r²SCAN with HSE06 band edges run on cubic InAl3As4 (space group P-43m), barium on the aluminum site (BaAl), ordered alloy, at the chemical-potential limit that minimizes the defect formation energy, μ_Ba = -2.64 eV and μ_Al = -1.1 eV referenced to the elements (remark: not converged with the cell's size; not checked against measurements) finished: defect formation energy at the valence band maximum (q = -1) = 4.04 eV, defect formation energy with E_F halfway between the VBM and CBM = 2.96 eV
RPBE//rev-vdW-DF2 run on Pt(CH3)3Cp adsorbed on Si-terminated PtSi(011) (axes b < a < c) precovered with 3.8 CH3 per nm², 1.58 nm² surface supercell (remark: the same calculation in rev-vdW-DF2 missed its lab check on clean surfaces; it binds differently on the clean surface) finished: E_ads − E_ads(clean surface), positive if weaker = 0.14 eV
binary-encounter-Bethe (BEB) theory on Hartree-Fock orbitals with an ωB97M-V threshold run on gaseous Ge(OH)(iPr-amd), name: (N,N'-diisopropylacetamidinato)(hydroxo)germanium (remark: not checked against measurements) finished: k_ion (Maxwellian electrons, k_BT = 2 eV) = 9.1e-16 m³/s, k_ion (Maxwellian electrons, k_BT = 3 eV) = 6.1e-15 m³/s, k_ion (Maxwellian electrons, k_BT = 5 eV) = 3.6e-14 m³/s, k_ion (Maxwellian electrons, k_BT = 10 eV) = 1.9e-13 m³/s
PBEsol ΔSCF on r²SCAN+rVV10 geometries run on (2×1)-reconstructed Si(100) surface with each dimer atom capped by one F, Zr atom (bonded to 3 N and 5 C, and to F of the surface) of intact adsorbed ZrCp(NMe2)3, surface concentration Γ = 0.85 nm⁻² (remark: not checked against measurements; at best metastable, as a reacted form is lower; less sure for a transition metal in a compound) finished: Zr 3d5/2 core-level binding-energy shift relative to Zr bonded to 3 N and 5 C in gaseous ZrCp(NMe2)3 = 1.27 eV
r²SCAN molecular dynamics run on monoclinic ZrO2(-111), initially bare, with O replaced by 2 Br at 6.8 per nm², recoil ejection of ZrBr3 from the surface, one run with ZrBr3 recoiling as a unit at an initial 2.348 eV along the outward normal, bound to the surface by 3 Zr–Br bonds, its Zr starting 2.12 Å below the uppermost atom, 1.33 nm² supercell at 0 K (remark: may be off, as the trajectory didn't conserve energy well) finished: ejection angle from the surface normal as the ZrBr4 clears the surface = 53 degrees, E_∥ of ZrBr4 as it clears the surface = 0.32 eV, internal kinetic energy of ZrBr4 at the moment of escape = 0.19 eV, slab kinetic energy at the moment of ZrBr4 escape = 0.99 eV, max. displacement in the slab as the ZrBr4 group gets clear = 1.38 angstrom
r²SCAN run on F solute at the Σ5(310)[001] STGB in fcc Au, Au substitutional site, 2.4 Å off the boundary plane, 1 solute/0.54 nm² (remark: this method missed its lab check; the solute relaxes over 1 Å off that site) finished: solute segregation energy, referenced to a substitutional site in bulk Au (negative values favour segregation) = -0.21 eV
r²SCAN run on wurtzite ZnO doped with 8.33% Cd on the cation sites, (0001) film, +2% epitaxial strain, one Zn44Cd4O48 SQS supercell (remark: not checked against measurements) finished: lattice constant a = 3.332 angstrom, unit-cell parameter c = 5.131 angstrom
GGA-PBEsol run on Cu diffusion along the Σ5 (001) twist grain boundary in fcc Al (remark: the same calculation in r2SCAN missed its lab check; may depend on the cell's width) finished: total activation energy for diffusion along [310] = 0.87 eV, total activation energy for diffusion along [-130] = 0.80 eV, activation energy in the easiest direction minus the bulk value = -0.54 eV, minimum Q_gb plus segregation energy, relative to lattice diffusion = -0.82 eV